Calculated properties

Within PBEsol ΔSCF on r2SCAN+rVV10 geometries, a surface O atom (bonded to Si, and to Al of the adsorbate; level with the adsorbate-free surface's top heavy atom) beside reacted Al(NMe2)3 (turned into C6H20AlN3 (with H2 from the slab, on O)) on α-quartz SiO2(0001) with 9.7 geminal silanols per nm² (coverage 0.70 per nm²) (remark: its lab check passed, but had no case like this; other products may be lower) is found to have an O 1s core ionization energy (relative to the vacuum level of the surface with no adsorbate, calibrated using one experimental peak) of 537.18 eV and a ΔEB(O 1s) relative to the substrate line of -0.80 eV. Within LDA, Na/F co-doped SrZrO3 perovskite (1 Na replacing Sr and 1 F replacing O per 8 f.u.) (min-energy config. found, stress = 0, SG Pm, axes apc ≤ bpc ≤ cpc) (remark: not checked against measurements) is found to have a lattice parameter a of 4.046 Å, a unit-cell edge length b of 4.050 Å, a c-axis lattice constant of 4.054 Å, a V per formula unit of 66.43 Å^3, an average M–X–M angle between connected octahedra of 153.8 degrees and a maximum angular distortion of the unit cell from 90° of 0.6 degrees. A Cl atom (bonded to In; accepting an H bond from O; one of 2 alike) of intact adsorbed InCl3 on amorphous HfO2 with 6.7 OH groups/nm² (surface coverage 0.84 nm⁻²) was studied in r2SCAN+rVV10 (remark: one small patch, and a learned potential made the glass), where its Cl–In bond length equals 2.40 Å, its accepted H-bond length (H···acceptor, O donor) equals 2.10 Å and its height z (z = 0 at the top heavy atom of the adsorbate-free surface) equals 0.9 Å. Si substituting for Al at the Σ5 (310)[001] symmetric tilt grain boundary in θ-CuAl2 (1.1 solute atoms/nm²) was studied in PBEsol + Landauer transport (remark: the same calculation in r2SCAN missed its lab check on pure metals' clean boundaries; may include another fault beside the boundary; may not be converged), where its ΔRA relative to the clean boundary equals 0.033 fΩ m², its ASR (area-specific resistance) equals 0.480 fΩ m², its mean electron reflectivity equals 31.5 % and its area-normalized Landauer conductance equals 0.6552 ×10¹⁵ S/m². Nitrogen interstitial migration in Ti [P6_3/mmc] (1 bar N2 atmosphere, fastest transport direction, lying in the (001) plane, ideal dilute solution assumed, compound formation excluded) was studied in RPBE + harmonic transition-state theory on rescaled r2SCAN geometries and vibrations (remark: the same calculation in r2SCAN missed its lab check on diffusivities; beyond the dilute limit, so only a formal value), where its log₁₀ of the permeability Φ (atoms m⁻¹ s⁻¹) at 100 °C equals 33.4, its log₁₀ of the permeability Φ (atoms m⁻¹ s⁻¹) at 400 °C equals 26.8 and its log₁₀ of the permeability Φ (atoms m⁻¹ s⁻¹) at 800 °C equals 23.8. the reaction Ti(CH3)Cl3* + Si* → Ti(CH3)Cl2* + SiCl* on Si/Ti-terminated C54-TiSi2(131) (axes a < b < c) was studied in optB88-vdW//rev-vdW-DF2 (remark: the same calculation in rev-vdW-DF2 missed its lab check; the barrier may be too low, as DFT didn't follow the whole path), where its Ea relative to separately adsorbed reactants equals 0.93 eV. Within PBEsol on r2SCAN geometries, Ti on Ta's site in amorphous Ni50Ta50 (mean over sites) (remark: not checked against measurements; a learned potential made the glass; only 2 sites gave a value) is found to have a substitution energy relative to bulk Ti and bulk Ta of -0.38 eV. Within rev-vdW-DF2, an ordered monolayer of the carboxylic acid C5H10O2 (R-COOH → RCOO* + H*, R = butyl, H* on a surface anion) on bare GaN(10-10) (4.06 molecules per nm², 2 per cell) (remark: not checked against measurements) is found to have an average reaction energy per adsorbate (uncoated surface and gas as reference, negative = favourable) of -3.37 eV and a monolayer formation energy per unit area from the uncoated surface and the gas (negative if favourable) of -13.7 eV/nm². Within HSE06 on r2SCAN geometries, a Zn atom (bonded to 4 O at 1.94 to 2.05 Å) in In-Ga-Zn oxide (amorphous, 5:1:6 metal atomic ratio) (sample 7, generated by quenching, no defect introduced) (remark: such values missed their lab check; a learned potential made the glass) is found to have a C_Q (e²qQ/h) of ⁶⁷Zn of 29.9 MHz. Within RPBE on rescaled rev-vdW-DF2 geometries, the NiSi(010) slab with one Sn atom substituted at the Si site 5.0 Å below its Ni/Si-terminated surface (lattice constants ordered b < a < c) (remark: the same calculation in rev-vdW-DF2 missed its lab check on pure metals) is found to have a substitutional energy of Sn at the Si site (reference states: crystalline α-Sn and Si) of 1.40 eV. SiH3N(CH3)2 adsorbed on Si-terminated TaSi2(10-12) precovered with 7.9 Br per nm² (slab cell with a surface area of 1.53 nm²) was studied in RPBE//rev-vdW-DF2 (remark: the same calculation in rev-vdW-DF2 missed its lab check on clean surfaces; the surface itself rearranges; an adsorbed state may be short-lived; it may split as it lands; the layer has a lower arrangement that the search missed; may include a further rebuilding of the surface; it binds differently on the clean surface), where its change in adsorption energy relative to the clean surface (positive = weaker binding) equals 0.71 eV. A V_Si-F_i pair in 4H-SiC (4H polytype, charge -2, Cs symmetry, local vibrational mode: the only one, mainly a stretch of C-F) was studied in r²SCAN (remark: may lie within the host's longitudinal optical band), where its harmonic vibrational frequency equals 968 1/cm. Within HSE06, substitutional nitrogen (N_O) with additional hydrogen near the a-HfO2/a-In2O3 heterointerface (z = 2.3 Å into amorphous In2O3, with z = 0 at interface 1) (remark: one site in one model; the passivant doesn't stay bonded at the defect; its depth differs with its charge) is found to have a net spin magnetic moment in charge state +6 of 0.00 Bohr magnetons. the gas-phase oxidative addition Rh(CH2CHCH2)(CO) + HBr → RhH(CH2CHCH2)Br(CO) was studied in ωB97X-D3(BJ), where its Hirshfeld partial charge on Rh in the reaction product equals 0.33 e. Within r²SCAN, a Ga_Al-Si_Al pair in corundum (Al2O3) (charge +1, atom: O with 1 Si at 1.75 Å, 2 Al at 1.90 to 2.00 Å and 1 Ga at 2.18 Å, 1.8 Å from the defect) is found to have a ground-state partial charge on oxygen from Bader analysis of -1.62 e and a change in O Bader charge relative to the perfect crystal of 0.06 e. the aqueous cleavage of the Si-B bond of SiH2(OH)-BH3⁻ (a cluster model of boron-doped silicon) by HF with H3O⁺ (1 M pre-complexed etchant, +3 explicit H2O, direct reaction, no adduct formed) was studied in ωB97M-V/SMD//B3LYP-D4 (remark: this method missed its lab check), where its Gibbs energy of activation at 25 °C taken as the largest increase from the reactants or any preceding minimum equals 65.2 kJ/mol and its log₁₀(k_TST/s⁻¹) per bond (25 °C, [preassociated etchant] = 1 M) equals 1.4. Within PBEsol, a cluster of 3 Bi atoms on Si(111) with each top Si atom bonded to one CH3 (before reaction with the surface) (remark: the same calculation in r2SCAN+rVV10 missed its lab check) is found to have a ΔE(upright or heaped − flat-lying) of 0.03 eV. Within r2SCAN-D4/SMD//B3LYP-D4, the aqueous cleavage of the Si-N bond of Si(NHSiH3)(OH)2-NHSiH3 (a cluster model of silicon nitride) by HF2⁻ with NH4⁺ (3 further explicit waters, etchant at 1 mol/L, its parts already together, an alternative to the lowest path found, associative path) (remark: this method missed its lab check; ωB97M-V's Si-N barriers are far below those from measured etch rates) is found to have a Gibbs energy of activation at 25 °C taken as the largest increase from the reactants or any preceding minimum of 42.5 kJ/mol. Within HSE06, an O atom (bonded to 1 C at 1.43 Å and 1 Si at 1.62 Å with an angle of 135°; 2.6 Å from the defect's centre; 0.6 Å into the amorphous SiO2 from the interface at the C face (000-1) of 4H-SiC) at interstitial H (charge +1; at the interface at the C face (000-1) of 4H-SiC) in a stack of nitrided SiO2 on the polar faces of 4H-SiC (remark: one small model of the interface) is found to have an oxygen partial atomic charge (IAO scheme, ground state) of -0.67 e. The band of the torsion of CH3 bonded to C (mixed with the rock of CH3 bonded to C; one mode per cell) at the reacting site after the step Ru(dmbd)(CO)3 → Ru(dmbd)(CO)2* + CO* (dmbd = 2,3-dimethylbutadiene) on bare Al(111) (1.1 nm² cell) was studied in r2SCAN+rVV10 (remark: such values missed their lab check in r2SCAN+rVV10; the product may have lower forms), where its harmonic frequency equals 327 1/cm and its harmonic wavenumber with deuterium substituted for hydrogen equals 277 1/cm. Within BEEF-vdW on rev-vdW-DF2 geometries, an ordered monolayer of the sulfonic acid C18H38O3S (R-SO3H → RSO3* + H*, R = octadecyl, H* on a surface anion) on bare tetragonal SrTiO3(001), SrO-ended (grafting density 3.3 molecules/nm², 1 per simulation cell) (remark: not checked against measurements) is found to have an average reaction energy per adsorbate (uncoated surface and gas as reference, negative = favourable) of -3.92 eV. Within r2SCAN on r2SCAN+rVV10 geometries, γ-InSe in space group R3m with Zn on 2% of its In sites, N(Zn) = 3.4×10²⁰ cm⁻³ (bulk layered crystal, periodic array of neutral dopants, site beside 3 Se and 1 In (in its layer's lower half, along z), at the undoped r2SCAN+rVV10 lattice, site symmetry 3m) (remark: the same calculation in HSE06 missed its lab check; another form is close in energy, and other methods may prefer it) is found to have a rigid-band optical mass change on switching on spin-orbit coupling (undoped host at the same hole concentration) of 1 %. Within r2SCAN with semicore states, amorphous Ga-Zn oxide (Ga:Zn = 1:2) (defect-free) (remark: such values missed their lab check; a learned potential made the glass) is found to have a ¹⁷O C_Q magnitude averaged over sites and over 7 quenched models of 3.67 MHz, a site-averaged absolute NQCC (C_Q) of O-17, minimum among 7 quenched structures of 3.60 MHz, a site-averaged absolute NQCC (C_Q) of O-17, maximum among 7 quenched structures of 3.87 MHz, a 1σ configurational spread of the mean ¹⁷O quadrupole coupling magnitude C_Q among 7 quenched configurations of 0.09 MHz, a mean magnitude of the ⁶⁷Zn nuclear quadrupole coupling constant C_Q, averaged over 7 quenched samples of 24.0 MHz and a minimum mean magnitude of the ⁶⁷Zn nuclear quadrupole coupling constant C_Q over 7 quenched samples of 22.2 MHz. Within r2SCAN ΔSCF, a Si_Sb-V_Sb pair in cubic GaSb (charge +2, atom: Si with 4 Ga at 2.39 to 2.46 Å, part of the defect) (remark: such values missed their lab check; one k-point can split like atoms by about 0.3 eV; the frozen core may make Si's shifts 10 to 20% too large) is found to have a Si 2p core-level shift with respect to Si_Sb in the -1 charge state of 0.64 eV, an initial-state contribution to the Si 2p core-level shift relative to substitutional Si on the Sb site in charge state -1 of 0.63 eV and a final-state contribution to the Si 2p core-level shift relative to Si on the Sb site in charge state -1 of 0.01 eV. Within rev-vdW-DF2, CF2O/Rh(100) (remark: some starts fell apart, so it may be short-lived) is found to have a d_min(O–Rh), adsorbate O to surface Rh of 2.10 Å, a d_min(C–Rh), adsorbate C to surface Rh of 2.07 Å, a d_O–C of the adsorbed species of 1.35 Å and a longest C–F bond in the adsorbed species of 1.43 Å. N2H4* → NH2NH* + H* on Mo(110) precovered with 3.6 PF3/nm² (slab cell with a surface area of 1.12 nm²) was studied in optB88-vdW//rev-vdW-DF2 (remark: the same calculation in rev-vdW-DF2 missed its lab check on clean surfaces' barriers; the barrier may be too high, as the path starts above the reactants' lowest state), where its activation energy from the adsorbed reactant equals 0.90 eV, its reverse activation energy relative to the separately adsorbed products equals 1.88 eV and its transition-state destabilization relative to the clean surface, both energies referenced to the gas (positive = less stable) equals -0.38 eV. interstitial H in amorphous Sn-Zn oxide (Sn:Zn = 1:1) (155-atom sample no. 3, Fermi level at the conduction band minimum, against ½H2) was studied in DD-PBE0 (remark: a learned potential made the glass; the activation energy is too high, to judge by measurements on In-Ga-Zn oxides), where its E_f + Em (lowest formation energy, long-range migration barrier), q = +1 equals 0.37 eV. Within HSE06, the point defect H_i in cubic Sc2O3 (overall spin moment 0 μB when the defect charge is +1, 1 μB when it is 0) (remark: one charge is never the lowest (negative U); one vibration describes it poorly; such values missed their lab check) is found to have a Huang–Rhys factor S for relaxation in charge state +1 from the geometry of charge state 0 of 52, an effective mode energy in charge state +1, one-dimensional +1/0 configuration coordinate of 98 meV and an effective mode energy in charge state 0, one-dimensional +1/0 configuration coordinate of 66 meV. gaseous GeH(OMe)3 (name: trimethoxygermane) was studied in G0W0@ωB97X-D3(BJ)//ωB97X-D3(BJ) (remark: not checked against measurements), where its binding energy of occupied level 13 counted down from the HOMO, degenerate levels counted once equals 22.2 eV, its binding energy of occupied level 14 counted down from the HOMO, degenerate levels counted once equals 22.7 eV, its binding energy of occupied level 15 counted down from the HOMO, degenerate levels counted once equals 30.6 eV and its binding energy of occupied level 16 counted down from the HOMO, degenerate levels counted once equals 31.4 eV. Within collision-limit rate theory on ωB97M-V//ωB97X-D3(BJ), the gas-phase ligand exchange Ga(CH3)3 + Al(N(CH3)2)3 → Ga(N(CH3)2)(CH3)2 + Al(N(CH3)2)2(CH3) (remark: not checked against measurements; no saddle was found, and the real rate may be far lower; the pair may be trapped as a complex) is found to have a log10 of an upper limit on the reaction probability per collision at 100 °C in the high-pressure limit of -1.2, a log10 of an upper limit on the reaction probability per collision at 200 °C in the high-pressure limit of -0.8, a log10 of an upper limit on the reaction probability per collision at 300 °C in the high-pressure limit of -0.6 and a log10 of an upper limit on the reaction probability per collision at 400 °C in the high-pressure limit of -0.4. Within r2SCAN molecular dynamics, one impact of a neutral 25 eV Ar atom on monolayer of WSe2 (incident along the normal, aimed at a point 0.1 Å from the highest W atom, on a line that passes 1.84 Å from Se at the top and 1.87 Å from Se at the top, slab at 0 K, at the moment of the greatest force on the projectile) (remark: one trajectory, not a mean) is found to have a net force on the projectile of 20.8 eV/Å, a d(projectile–nearest W) of 1.91 Å, an instantaneous penetration depth of the projectile from the topmost host atom (negative above it) of -0.18 Å and a projectile KE of 0.04 eV. Ga on As's site next to N on As's site in zinc-blende GaAs [F-43m] (charge -1, spin 1/2, about C1 symmetry) was studied in PBEsol on HSE06 geometries, where its total net spin on arsenic atoms equals 0.44 electrons, its total net spin on gallium atoms equals 0.56 electrons and its total net spin on nitrogen atoms equals 0.00 electrons.